transition-state theory on r²SCAN on r²SCAN+rVV10 geometries gives one H2 molecule in glassy Y2Si2O7 (remark: not checked against measurements; a learned potential made the glass; uncertain by an order of magnitude or more; a real film may be far more permeable; in some cells a lower path may be missing) a log10 of the permeability in mol/(m s Pa) (dilute gas, 25 °C, median over 5 cells) of -41.4, a log10 of the permeability in mol/(m s Pa) (dilute gas, 200 °C, median over 5 cells) of -31.0, a log10 of the permeability in mol/(m s Pa) (dilute gas, 400 °C, median over 5 cells) of -25.8 and a log10 of the permeability in mol/(m s Pa) (dilute gas, 900 °C, median over 5 cells) of -20.4.

transition-state theory on r²SCAN+rVV10 gives one H2 molecule in glassy GeSe2 (one amorphous cell, at the diffusion path's bottleneck, nearest atom 2.21 Å from its center in the gas-free matrix, minimum penetrant–matrix distance H–Se 2.72 Å) (remark: not checked against measurements; a learned potential made the glass; uncertain by an order of magnitude or more; a real film may be far more permeable) a log10 of the permeability in mol/(m s Pa) (that cell's, dilute gas, 25 °C) of -19.0, a log10 of the permeability in mol/(m s Pa) (that cell's, dilute gas, 200 °C) of -16.5 and a log10 of the permeability in mol/(m s Pa) (that cell's, dilute gas, 400 °C) of -15.2.

transition-state theory on PBE0-D3(BJ) on r²SCAN+rVV10 geometries gives one NH3 molecule in glassy TiSi2O6 (remark: not checked against measurements; a learned potential made the glass; may hold only below about 10^-7 Pa; uncertain by an order of magnitude or more; a real film may be far more permeable; in some cells one of the path's saddles is unconfirmed, so the barrier may be too low, or a lower path may be missing, or counted from a lower form of the glass) a log10 of the permeability in mol/(m s Pa) (dilute gas, 25 °C, median over 5 cells) of -23.3.